DFT results

| compound | symmetry | system | theory | remark | result |
|---|---|---|---|---|---|
| beta-gallium monosulfide | No. 194 | conduction electrons | PBEsol on HSE06 bands | Along at least one direction, the mobility isn't converged; The power factor isn't converged with the carriers' mesh of wavevectors | drift mobility along the a axis at 300 K 100 cm² V⁻¹ s⁻¹; drift mobility along the c axis at 300 K 89 cm² V⁻¹ s⁻¹ |
| wurtzite GaP | P63mc | holes | PBEsol on HSE06 bands+SOC | - | charge-carrier drift mobility μ at a temperature of 300 K 260 cm² V⁻¹ s⁻¹; weighted mobility μ_w at 300 K 110 cm² V⁻¹ s⁻¹; carrier diffusion coefficient at 300 K 6.7 cm²/s; transport relaxation time τ at 300 K 98 fs; acoustic-phonon resistivity share ρ_ac/ρ to the nearest 5% 15; transport effective mass at 300 K 0.67 mₑ |
| 1T-platinum disulphide | - | conduction electrons | PBEsol on HSE06 bands+SOC | The power factor isn't converged with the carriers' mesh of wavevectors | drift mobility along the a axis at 300 K 520 cm² V⁻¹ s⁻¹; drift mobility along the c axis at 300 K 490 cm² V⁻¹ s⁻¹ |
| rutile germanium(IV) oxide | No. 136 | conduction electrons | PBEsol on HSE06 bands | - | charge-carrier drift mobility μ at a temperature of 300 K 410 cm² V⁻¹ s⁻¹; weighted mobility μ_w at 300 K 59 cm² V⁻¹ s⁻¹; carrier diffusion coefficient at 300 K 11 cm²/s; transport relaxation time τ at 300 K 65 fs; acoustic-phonon resistivity share ρ_ac/ρ to the nearest 5% 5; transport effective mass at 300 K 0.28 mₑ |
| beta-gallium sesquioxide | - | hole-type charge carriers | PBEsol on HSE06 bands | Along at least one direction, the mobility isn't converged; At their thermal speed the carriers would travel less than 0.5 nm between collisions, so transport in bands, which the calculation assumes, doesn't hold | charge-carrier drift mobility μ at a temperature of 300 K 2.2 cm² V⁻¹ s⁻¹; weighted mobility μ_w at 300 K 52 cm² V⁻¹ s⁻¹; carrier diffusion coefficient at 300 K 0.057 cm²/s; transport relaxation time τ at 300 K 5.7 fs; transport effective mass at 300 K 4.7 mₑ; multivalley density of states effective mass (300 K) 8.3 mₑ |
| delafossite CuScO2 | R-3m | electrons | PBEsol on HSE06 bands | The mobility isn't shown to be converged with the carriers' mesh of wavevectors; The power factor isn't converged with the carriers' mesh of wavevectors | charge-carrier drift mobility μ at a temperature of 300 K 79 cm² V⁻¹ s⁻¹; weighted mobility μ_w at 300 K 190 cm² V⁻¹ s⁻¹; carrier diffusion coefficient at 300 K 2.0 cm²/s; transport relaxation time τ at 300 K 32 fs; transport effective mass at 300 K 0.71 mₑ; multivalley density of states effective mass (300 K) 1.8 mₑ |
| CuAu-ordered GaAlAs₂ | - | conduction electrons | PBEsol on HSE06 bands+SOC | - | charge-carrier drift mobility μ at a temperature of 300 K 1700 cm² V⁻¹ s⁻¹; weighted mobility μ_w at 300 K 260 cm² V⁻¹ s⁻¹; carrier diffusion coefficient at 300 K 44 cm²/s; transport relaxation time τ at 300 K 160 fs; acoustic-phonon resistivity share ρ_ac/ρ to the nearest 5% 15; transport effective mass at 300 K 0.17 mₑ |
| Ga2Te5 | I4/m | electrons | PBEsol on HSE06 bands+SOC | The mobility isn't shown to be converged with the carriers' mesh of wavevectors | charge-carrier drift mobility μ at a temperature of 300 K 310 cm² V⁻¹ s⁻¹; weighted mobility μ_w at 300 K 140 cm² V⁻¹ s⁻¹; carrier diffusion coefficient at 300 K 8.0 cm²/s; transport relaxation time τ at 300 K 40 fs; transport effective mass at 300 K 0.22 mₑ; multivalley density of states effective mass (300 K) 0.59 mₑ |
| hexagonal gallium monotelluride | No. 194 | hole-type charge carriers | PBEsol on HSE06 bands+SOC | - | charge-carrier drift mobility μ at a temperature of 300 K 390 cm² V⁻¹ s⁻¹; weighted mobility μ_w at 300 K 72 cm² V⁻¹ s⁻¹; carrier diffusion coefficient at 300 K 10 cm²/s; transport relaxation time τ at 300 K 63 fs; acoustic-phonon resistivity share ρ_ac/ρ to the nearest 5% 10; transport effective mass at 300 K 0.28 mₑ |
| CuAu-type InGaP₂ | - | conduction electrons | PBEsol on HSE06 bands | - | charge-carrier drift mobility μ at a temperature of 300 K 2900 cm² V⁻¹ s⁻¹; weighted mobility μ_w at 300 K 120 cm² V⁻¹ s⁻¹; carrier diffusion coefficient at 300 K 75 cm²/s; transport relaxation time τ at 300 K 210 fs; acoustic-phonon resistivity share ρ_ac/ρ to the nearest 5% 5; transport effective mass at 300 K 0.13 mₑ |
| ferroelectric orthorhombic hafnium(IV) oxide | - | hole-type charge carriers | PBEsol on HSE06 bands+SOC | - | drift mobility along the a axis at 300 K 15 cm² V⁻¹ s⁻¹; 300 K charge-carrier drift mobility parallel to the b-axis 3.5 cm² V⁻¹ s⁻¹; drift mobility along the c axis at 300 K 6.9 cm² V⁻¹ s⁻¹ |
| InGaO₃ II | - | conduction electrons | PBEsol on HSE06 bands | - | drift mobility along the a axis at 300 K 380 cm² V⁻¹ s⁻¹; drift mobility along the c axis at 300 K 300 cm² V⁻¹ s⁻¹ |